Computed values

MnZn6CoN2 (I4/mmm) by PBEsol+SOC (remark: doubtful: the cell and its end members may not have kept one structure) -> energy of mixing from Zn3CoN and MnZn3N in the P4/mmm structure -10.54 meV/atom